First-principles data

1. IrMgLaSi$_{2}$ [I-4m2]: DFT (r2SCAN) states at the Fermi level per eV per atom of its element (La 5d) 0.58, states at the Fermi level per eV per atom of its element (La 4f) 0.052, states at the Fermi level per eV per atom of its element (Ir 5d) 0.59, states at the Fermi level per eV per atom of its element (Si 3p) 0.24